P21/c monoclinic phase of Hf$_{0.5}$Zr$_{0.5}$O$_{2}$ with Yb dopants at 18.8% of cation sites and charge-neutralizing O vacancies at 4.69% of sites, stress-free, one quasi-random Hf13Zr13Yb6O61 cell by r2SCAN+rVV10 (remark: the monoclinic phase is strongly distorted) => mean Born effective charge of Yb 3.85 e, mean Born effective charge of Hf 5.07 e, mean Born effective charge of Zr 5.13 e, mean Born effective charge of O -2.55 e
polar orthorhombic (Pca21) Hf0.5Zr0.5O2 with Yb on 6.25% of the cation sites and compensating vacancies on 1.56% of the O sites, stress-free, one quasi-random Hf15Zr15Yb2O63 cell by r2SCAN+rVV10 => mean Born effective charge of Yb 3.88 e, mean Born effective charge of Hf 5.21 e, mean Born effective charge of Zr 5.29 e, mean Born effective charge of O -2.63 e